Within r²SCAN+rVV10, HfNb2 (No. 189) (remark: doubtful: it includes the strain energy of another functional's geometry) is found to have an enthalpy of formation of 0.27 eV per atom.
Within optB88-vdW, CdMgSSe (Cm) (remark: doubtful: it includes the strain energy of another functional's geometry) is found to have an enthalpy of formation of -1.08 eV per atom.
Cu2ZnGeTe3S (Cm) was studied in r²SCAN+SOC (remark: doubtful: it includes the strain energy of another functional's geometry), where its enthalpy of formation equals -0.28 eV per atom.
Within rev-vdW-DF2, ScAlN2 (Pmc21) (remark: doubtful: it relaxed to a cell whose proportions differ from the given one's by over 8%) is found to have an enthalpy of formation of -1.66 eV per atom.
Within PBEsol, Na2FeBr4 (Cmmm) is found to have an enthalpy of formation of -1.15 eV per atom.
Within r2SCAN, Y2RuZn (No. 123) is found to have an enthalpy of formation of -0.41 eV per atom.
Within r²SCAN+SOC, SrYPb4 (No. 119) is found to have an enthalpy of formation of -0.36 eV per atom.
Within PBEsol, Mg2ZnO3 (No. 71) is found to have an enthalpy of formation of -1.92 eV per atom.
Within r2SCAN, CuAu-ordered copper aluminum diselenide is found to have an enthalpy of formation of -0.74 eV per atom.
La2LiCuSi2 (No. 187) was studied in LDA, where its enthalpy of formation equals -0.55 eV per atom.
Within WC, Ta5NbCN2 (P3m1) (remark: doubtful: it includes the strain energy of another functional's geometry) is found to have an enthalpy of formation of -0.86 eV per atom.
KCO3 (R-3c) was studied in HSE06, where its enthalpy of formation equals -1.26 eV per atom.
Within MACE-MPA-0 (machine-learned potential), KHSe (No. 160) is found to have an enthalpy of formation of -0.75 eV per atom. Experiment gives KHSe (R-3m) a formation enthalpy of -35.9 kcal/mol, or -0.519 eV/atom (298 K).
Within r2SCAN, SrGaB2S3O3 (No. 1) is found to have an enthalpy of formation of -1.65 eV per atom.
CuAgZnTiS4 (No. 82) was studied in PET-OMAD-S (machine-learned potential), where its enthalpy of formation equals -0.72 eV per atom.
Within LDA, Li6PO5I (No. 216) is found to have an enthalpy of formation of -2.33 eV per atom.